[optB86b-vdW] Ba2SeTe (space group P4/mmm), neutral Ba vacancy (next to 4 Se and 2 Te), 32-atom cell, from the pure elements (remark: doubtful: it includes the strain energy of another functional's geometry): defect formation energy = 6.62 eV
[r2SCAN meta-GGA] Hf6TiN7 (space group R-3m), zirconium-for-hafnium substitution (Zr_Hf) (site 1 of 3), dopant: Zr, 16.7% (remark: doubtful): c-axis length = 54.46 angstrom
[DFT (PBEsol)] MgCdSSe (space group Cm), neutral interstitial cadmium (Cd_i), 36-atom cell, chemical potentials of the pure elements: defect formation energy = 2.53 eV
[HSE06 hybrid DFT] MgGdAg (space group P-62m), (10-10) surface plane, 13.2 Å slab (remark: not the ground state; doubtful: the result may have an error that comes from the set-up or the analysis): highest spin moment of any atom = 7.511 Bohr magnetons
[r2SCAN meta-GGA] WAu4 (space group I4/m) (remark: doubtful: two programs disagree under PBEsol): n at 589 nm = 3.655, n at 193 nm = 1.288, 193 nm extinction coefficient = 2.099
[B3PW91] CsCdVCl6 (space group P312), neutral interstitial xenon (Xe_i), 27-atom simulation cell (remark: doubtful): theoretical largest E_g near the Fermi energy = 3.071 eV
[DFT-LDA] Nb2Mo2S7Se (space group P3m1), neutral missing sulfur atom (v_S) (site 7 of 7), 36-atom simulation cell: electronic density of states near the Fermi level (within about 0.4 eV) = 0.389 states/eV per atom
[DFT (PBEsol)] Pb3CdTe4 (space group Cmmm): lattice parameter a = 8.931 angstrom, unit-cell edge length b = 12.63 angstrom, c-axis length = 4.474 angstrom, mass per unit volume = 8.187 g/cc, average nearest-neighbor distance = 3.111 angstrom, average bond length from Pb to its 6 closest atoms = 3.194 angstrom
[PET-OMat-S (machine-learned potential)] Fe5PtPd3Ni (space group P4mm): bulk modulus B = 116 GPa
[DFT (PBEsol)] Ba3VO5 (space group I4/mcm), potassium-for-barium substitution (K_Ba) (10-fold site), 1 of 12 replaced: electronic density of states near the Fermi level (within about 0.4 eV) = 0.333 states/eV per atom, spin polarisation in the vicinity of the Fermi level = 76.10 %, net magnetic moment of the simulation cell (spin only) = 2.999 Bohr magnetons, highest spin moment of any atom = 0.505 Bohr magnetons
[HISS] PbSnSe2 (space group R3m): theoretical direct band gap = 1.178 eV
[r2SCAN meta-GGA] Ba2AuTe2F2 (space group P-4m2), I substituting for Te, 1 in 8: electronic density of states near the Fermi level (within about 0.4 eV) = 0.366 states/eV per atom
[HSE06 hybrid DFT] cubic Laves phase Mg2Th, neutral thorium-on-magnesium antisite defect (Th_Mg), 24-atom simulation cell: electronic density of states near the Fermi level (within about 0.4 eV) = 0.836 states/eV per atom
[PET-OMat-S+D3(BJ) (machine-learned potential)] KSnFI2 (space group P21/m), bromine-for-iodine substitution (Br_I) (5-fold site), 1 of 12 replaced: energy of substitution = -0.40 eV
[HSE06 hybrid DFT] Ga5AlP5Sb (space group Pmm2), tin-for-phosphorus substitution (Sn_P) (site 2 of 5), dopant: Sn, 10% (remark: doubtful: the k-mesh, or the interpolation on it, may be too coarse): theoretical largest E_g near the Fermi energy = 0.951 eV
[mBEEF] K2ScSbTe4 (space group P2/m): atomic volume = 34.6 Å3/atom
[HSE06 hybrid DFT] TlSbTeO6 (space group P312): atomic volume = 17.0 Å3/atom
[DFT (PBEsol)] B5P2AsSb2 (space group Imm2), (010) surface plane, 6.8 Å slab: electron affinity χ = 4.83 eV
[HSE06 hybrid DFT] Ta2NbW5 (space group P2/m), hafnium-for-tantalum substitution (Hf_Ta) (next to 2 Nb, 2 Ta and 4 W), dopant: Hf, 12.5%: electronic density of states near the Fermi level (within about 0.4 eV) = 0.513 states/eV per atom
[r2SCAN meta-GGA] VPd2Au2 (space group I4/mmm), (110) surface, 5.9 Å film: work function φ = 4.88 eV
[HSE06 hybrid DFT] Co4NiSi5 (space group P4/m), neutral nickel-on-silicon antisite defect (Ni_Si) (8-fold site), 30-atom simulation cell: electronic density of states near the Fermi level (within about 0.4 eV) = 0.158 states/eV per atom, spin polarisation in the vicinity of the Fermi level = 20.82 %, net magnetic moment of the simulation cell (spin only) = 12.04 Bohr magnetons, highest spin moment of any atom = 1.182 Bohr magnetons
[HSE06 hybrid DFT] In3Al2P2As3 (space group Imm2), (100) surface, 8.2 Å film: theoretical band gap = 1.78 eV
[BEEF-vdW] Mg6PtGa2 (space group P-62m), (10-10) surface plane, 20.1 Å slab: electronic density of states near the Fermi level (within about 0.2 eV) = 0.410 states/eV per atom
[PBEsol+D3(BJ)] In2Al3P5 (space group C2) (remark: doubtful): CBM effective mass = 0.33 m0
[r2SCAN meta-GGA] IrPt8 (space group I4/mmm), (100) surface plane, 8.3 Å slab: electronic density of states near the Fermi level (within about 0.2 eV) = 1.830 states/eV per atom
[TASK] zircon scandium vanadate, rhenium-for-vanadium substitution (Re_V), 1 of 8 replaced: net magnetic moment of the simulation cell (spin only) = 2 Bohr magnetons, highest spin moment of any atom = 1.528 Bohr magnetons
[DFT-LDA] OsRuP4 (space group P2/m), cobalt-for-ruthenium substitution (Co_Ru), 1 of 8 replaced (remark: doubtful: the moment doesn't fit the electron count, so bands are partly filled on this k-mesh): net magnetic moment of the simulation cell (spin only) = 0.895 Bohr magnetons, highest spin moment of any atom = 0.493 Bohr magnetons
[HSE06 hybrid DFT] Ti2WRh (space group P4/mmm): electronic density of states near the Fermi level (within about 0.2 eV) = 0.435 states/eV per atom, mean Fermi speed = 5.337 10⁵ m/s
[r2SCAN meta-GGA] YScCu (space group I4mm): lattice parameter a = 3.351 angstrom, c-axis length = 12.02 angstrom
[r2SCAN meta-GGA] LiH2AsOF6 (space group Imma), neutral missing lithium atom (v_Li), 44-atom cell, chemical potentials of the pure elements: defect formation energy = 7.06 eV
[HSE06 hybrid DFT] MgCu2O3 (space group Pmmn), Bi substituting for Cu, 25% Bi (remark: doubtful: the cells may differ in a second way, such as a distortion that only some of them made, so their differences needn't come from the stated change): electronic density of states near the Fermi level (within about 0.4 eV) = 0.211 states/eV per atom
[r2SCAN meta-GGA] YbPb (space group P4/mmm), (101) surface, 8.3 Å film (remark: doubtful): electronic density of states near the Fermi level (within about 0.2 eV) = 1.752 states/eV per atom